First-principles data

At the r²SCAN+rVV10 level, Bi4 Ca3 Zn2 [C2/m, No. 12] shows a bulk modulus K of 40 GPa. At the r²SCAN+rVV10 level, Ta2BSe2 [R-3m] shows a bulk modulus K of 67 GPa. According to r²SCAN+U, Cr2 Cu3 O8 [P-1, No. 2] has a bulk modulus K of 82 GPa. At the DFT-r2SCAN level, Mg8 Sc3 [R-3m, No. 166] shows a bulk modulus K of 46 GPa. At the DFT-r2SCAN level, Al1 Ni1 V3 [P2_1/m, No. 11] shows a bulk modulus K of 161 GPa. According to DFT-r2SCAN, Fe4 Ni4 Pd1 S8 [F-43m, No. 216] has a bulk modulus K of 82 GPa. According to r²SCAN+rVV10, Cu1 In5 Se8 [F-43m, No. 216] has a bulk modulus K of 65 GPa. According to DFT-r2SCAN, Ni1 Pd1 Si2 [Pmc2_1, No. 26] has a bulk modulus K of 172 GPa. According to DFT-r2SCAN, Ca5 Mg3 [P4/mmm, No. 123] has a bulk modulus K of 24 GPa. According to DFT-r2SCAN, N2 Sc2 Zr1 [Immm, No. 71] has a bulk modulus K of 163 GPa. According to DFT-r2SCAN, Ag1 Al1 Zn1 [Imm2, No. 44] has a bulk modulus K of 95 GPa. According to DFT-r2SCAN, Mg1 S3 Zn2 [Cmc2_1, No. 36] has a bulk modulus K of 71 GPa. At the DFT-r2SCAN level, Ba2CuO2F [R-3m] shows a bulk modulus K of 49 GPa. At the DFT-r2SCAN level, S5 Sn1 Sr2 [P2_12_12, No. 18] shows a bulk modulus K of 47 GPa. At the DFT-r2SCAN level, ReB2-type WB2 [P63/mmc] shows a bulk modulus K of 323 GPa. According to r²SCAN+rVV10, C8H6BrCl3O [P-1] has a bulk modulus K of 11 GPa.